First-principles data

compound  symmetry  case  functional  remark  result
PtMoW$_{2}$  R$\bar{3}$m  -  GGA-PBEsol  -  min. optical phonon freq. at Γ (imag. as negative) -45.11 cm-1
InZn$_{2}$P$_{2}$  I4/mmm  -  r2SCAN+SOC  -  E$_{f}$ -0.02 eV per atom
Hg3Sn3Se4Te2  C2/m  -  GGA-PBEsol  -  E$_{f}$ -0.22 eV per atom
CoTi  Pm$\bar{3}$m  [111] axis strained uniaxially by -1.2%  GGA-PBEsol  -  near-Fermi-level density of states (DOS, window half-width ≈ 0.2 eV) 1.184 states/eV per atom; mean Fermi speed 3.217 10⁵ m/s; spin polarisation in the vicinity of the Fermi level 6.67 %; maximum site-projected spin moment 0.683 Bohr magnetons; MAE (positive for easy axis) 0.001 meV/atom; MAE per unit volume (positive for easy-axis anisotropy) 0.009 MJ/m³
YAg2Al2  I4/mmm  -  r2SCAN+SOC  -  near-Fermi-level density of states (DOS, window half-width ≈ 0.2 eV) 0.467 states/eV per atom
CaInVF6  P312  -1% uniaxial strain along [0001]  GGA-PBEsol  -  near-Fermi-level density of states (DOS, window half-width ≈ 0.2 eV) 0.903 states/eV per atom; spin polarisation in the vicinity of the Fermi level 100 %; maximum site-projected spin moment 1.857 Bohr magnetons; strain energy per atom 0.270 meV/atom; tension-positive uniaxial stress -0.176 GPa
MnNb$_{4}$  I4/m  -  HSE06 hybrid DFT  without LO-TO splitting  maximum zone-center phonon frequency (no LO-TO splitting) 253 cm-1
VNbN$_{2}$  Pmm2  -  SevenNet-0 (machine-learned potential)  -  VRH shear modulus G 106.4 GPa; Hill Young's modulus E$_{H}$ 285.9 GPa; Poisson's ratio (Hill) 0.344; longitudinal acoustic velocity (polycrystalline average) 7.974 km s⁻¹; shear sound speed (polycrystalline) 3.890 km s⁻¹; elastic-constant Debye temperature T$_{D}$ 600.9 K
NiPt$_{2}$Fe$_{8}$Mn  Pmm2  -  HSE06 hybrid DFT  -  total magnetic moment per atom 2.55 μB per atom
CoBa$_{2}$O$_{2}$Cl$_{2}$  I4/mmm  using the Sr$_{2}$CoO$_{2}$Cl$_{2}$ cell parameters  rev-vdW-DF2  -  calculated electronic band gap 0.00 eV
RePt3O6  Cmmm  -  GGA-PBEsol  without LO-TO splitting  maximum zone-center phonon frequency (no LO-TO splitting) 649 cm-1
Zn$_{6}$MgTe$_{7}$  R3m  biaxial ε$_{∥}$ = +1.5%, (11$\bar{2}$0) plane  GGA-PBEsol  -  CBM effective mass 0.09 m₀
Ce$_{2}$CN$_{2}$O$_{2}$  P$\bar{3}$m1  -  TASK  -  calculated electronic band gap 0.00 eV
ordered Mg$_{0.25}$Cd$_{0.75}$Te  I$\bar{4}$2m  biaxial ε$_{∥}$ = +1.5%, (110) plane  GLLB-SC  -  calculated lowest direct band-gap energy E$_{dir}$ 1.858 eV
SnIn$_{2}$S  P1  -  SevenNet-0 (machine-learned potential)  -  E$_{f}$ -0.22 eV per atom
C$_{2}$H$_{8}$FN$_{4}$O$_{4}$P  Cc  P = 3 GPa  rVV10  -  calculated lowest direct band-gap energy E$_{dir}$ 4.826 eV
HgMg$_{5}$S$_{4}$Se$_{2}$  P3m1  -  HSE06 hybrid DFT  -  strong-absorption onset (α = 10 μm⁻¹) 4.284 eV; reflectivity R(λ = 589 nm) 14.59 %; index of refraction n for 589 nm light 2.236; imaginary part of the refractive index at 589 nm 0.001; index of refraction n for 193 nm light 2.833; imaginary part of the refractive index at 193 nm 0.924
ZnPbSSe  R3m  -  GGA-PBEsol  -  CBM effective mass 0.60 m₀
CoPt3Ni4  Imm2  +1% biaxial strain in the (100) plane  HSE06 hybrid DFT  -  calculated electronic band gap 0.00 eV
Ir$_{6}$AgNi  P4/mmm  -  GGA-PBEsol  -  cell volume per atom 14.0 Å^3/atom
TaY$_{2}$N$_{3}$O  Immm  -  BEEF-vdW  -  cell volume per atom 13.8 Å^3/atom
tetragonal PbCsBr$_{3}$  -  [001] axis strained by -3%, remaining dimensions unchanged  r2SCAN+D3(BJ)  doubtful: the result may have an error that comes from the set-up or the analysis  CBM effective mass 0.26 m₀
Nb$_{2}$GaScO$_{8}$  P$\bar{1}$  +4.5% equibiaxial strain in (010), other strain components zero  CHGNet 0.3.0+D3(BJ) (machine-learned potential)  -  strain energy per atom 51.93 meV/atom; avg. in-plane stress (+ = tension) 15.11 GPa
CdSnAsP  C2  C2 order with 67% unlike pairs  PET-OMat-S (machine-learned potential)  -  cell volume per atom 27.8 Å^3/atom
D019 SnMn$_{3}$  -  -  HSE06 hybrid DFT  -  total magnetic moment per atom 3.16 μB per atom
Al$_{3}$Ga$_{2}$NiLu$_{3}$  P$\bar{6}$2m  -  TM  -  near-Fermi-level density of states (DOS, window half-width ≈ 0.2 eV) 0.270 states/eV per atom
ZrTiCN  R3m  [1$\bar{1}$00] axis strained uniaxially by -2.4%  HSE06 hybrid DFT  -  near-Fermi-level density of states (DOS, window half-width ≈ 0.2 eV) 0.240 states/eV per atom; mean Fermi speed 8.191 10⁵ m/s
C$_{10}$H$_{10}$Fe  P2$_{1}$/c  P = 3 GPa  evGW0@r2SCAN  -  calculated lowest direct band-gap energy E$_{dir}$ 4.984 eV
Ga$_{4}$Mo$_{3}$  Immm  -  GGA-PBEsol  -  near-Fermi-level density of states (DOS, window half-width ≈ 0.2 eV) 0.528 states/eV per atom
CrOCl  -  nanosheet, uniaxial strain of +1% in the sheet plane, transverse to the shortest primitive vector  r2SCAN meta-GGA  -  maximum site-projected spin moment 2.916 Bohr magnetons; strain energy per atom 1.114 meV/atom; uniaxial stress as force per unit width (positive for tension) 1.871 N/m
ordered ZnS$_{0.5}$Te$_{0.5}$  R3m  -  GGA-PBEsol  -  E$_{f}$ -0.53 eV per atom
ordered Mg$_{0.5}$Cd$_{0.25}$Zn$_{0.25}$Te  Cm  -  vdW-DF-cx  -  E$_{f}$ -0.57 eV per atom